{"formula": "Al4 Ca1 O8 Sr1", "sg": "Imm2", "xc": "r²SCAN", "refractive indices for light polarised (along a)": 1.677, "refractive indices for light polarised (along b)": 1.694, "refractive indices for light polarised (along c)": 1.688}